- NiTi2S2Se2 (space group Cm): PBEsol volume 16.4 Å³/atom